Simulation summary

Ti lattice-matched in-plane to an Al(100) substrate / rev-vdW-DF2 (remark: the same calculation in r2SCAN+rVV10 missed its lab check on wetting) / energy per atom to add monolayer 1 from the unstrained bulk metal (negative if it wets): 0.24 eV / energy per atom to add monolayer 2 from the unstrained bulk metal: -0.20 eV / energy per atom to add monolayer 3 from the unstrained bulk metal: 0.03 eV / change in surface energy from the first monolayer, against the bulk metal: 0.47 J/m² / binding energy per atom of the first monolayer against free atoms (positive if bound): 5.14 eV / energy per atom to bury the first monolayer under the substrate's top layer: -0.93 eV
aqueous-phase attack of the OH⁻ ion that cleaves the Si–N bond of Si(NHSiH3)2F-NHSiH3 (a cluster representing silicon nitride), 3 extra explicit H2O, [etchant] = 1 M, associative pathway / DLPNO-CCSD(T)/CBS//B3LYP-D4 plus ωB97M-V/SMD solvation (remark: this method missed its lab check; in ωB97M-V/SMD it lies below a neighboring minimum, so is no barrier from that side) / Gibbs energy of the second transition state relative to the separated reactants (H transfer, 25 °C): 24.8 kJ/mol
MgO, vacancy on the magnesium sublattice, charge +1, spin 3/2, about C2v symmetry, nucleus: Mg with 6 O at 2.06 to 2.13 Å, 2.12 Å from the atom with the most spin, mean of 2 alike / DD-PBE0 on HSE06 geometries (remark: HSE06, which gave the structure, may spread the hole too far) / quadrupole coupling eQVzz/h of ²⁵Mg: -3.28 MHz / net spin on the atom (in its Voronoi cell): -0.009 electrons
the reaction MoF6* + H* → MoF5* + HF* on Si-terminated tetragonal MoSi2(112) precovered with 7.3 H per nm², 1.24 nm² cell / rev-vdW-DF2 (remark: this method missed its lab check on clean surfaces' barriers; the surface itself rearranges; the layer rearranges into a higher form than its reference, and a lower one may exist; a ligand has nearly left the adsorbed molecule; a lower path, on which other bonds change too, may exist) / activation barrier from the separately adsorbed reactants: 2.28 eV
the second intermediate in the aqueous oxidation of the Ge-Si bond of Ge(SiH3)F2-SiH3 (a cluster model of SiGe) by HO2⁻, 3 further explicit waters, etchant at 1 mol/L, multistep oxidation; at this point: with the bond broken and nothing in its place / B3LYP-D4/C-PCM / Ge-Si distance (bond to the leaving group): 4.019 Å
zinc-blende GaP (F-43m), vacancy of Ga, in its lowest form at each charge / DD-r²SCAN (remark: not checked against measurements) / transition level above valence band (-1/-2): 0.88 eV / pressure coefficient of the transition level's height above the valence band (-1/-2): -11 meV/GPa / pressure coefficient of the transition level's depth below the conduction band (-1/-2): -6 meV/GPa
La-doped HfO2/SiO2 on Si(001), Si atom (bonded to 4 O at 1.59 to 1.66 Å; 1.7 Å into the amorphous SiO2 from the SiO2/HfO2 interface nearest the channel's lower face) in a stack / DFT-HSE06 (remark: one small model of the interface) / intrinsic-atomic-orbital (IAO) charge of Si (ground state): 1.83 e
HfZrO4 (Pc), Y on Zr's site next to interstitial H, polar orthorhombic phase, Hf and Zr in alternate (001) planes, charge 0, C1 symmetry, atom: the defect's H, with 1 O, 1 Y and 1 Hf as neighbours / DFT-r2SCAN / on-site force constant (stiffest axis, with all other atoms held): 44.7 eV/Å² / on-site force constant (middle axis, with all other atoms held): 3.19 eV/Å² / on-site force constant (softest axis, with all other atoms held): 2.34 eV/Å² / harmonic zero-point energy with H less that with D: 92 meV